{"formula": "alpha-Al2O3", "sg": "R-3c", "case": "Na on Al's site, charge -1, spin 1/2, about C1 symmetry, nucleus: Al with 6 O at 1.81 to 2.04 Å, 1.88 Å from the atom with the most spin", "xc": "PBEsol on HSE06 geometries", "remark": "the isotropic part lacks core polarization", "isotropic ²⁷Al HFCC [MHz]": -17.1, "b(²⁷Al) = (A∥ − A_iso)/2 [MHz]": 0.49}
{"formula": "wurtzite AlN", "sg": "P63mc", "case": "Ga on Al's site next to a vacancy of Al, charge -2, spin 1/2, about Cs symmetry, nucleus: Al with 4 N at 1.86 to 1.90 Å, 1.86 Å from the atom with the most spin, mean of 2 alike", "xc": "PBEsol on HSE06 geometries", "remark": "the isotropic part lacks core polarization", "isotropic ²⁷Al HFCC [MHz]": -22.0, "b(²⁷Al) = (A∥ − A_iso)/2 [MHz]": 1.00}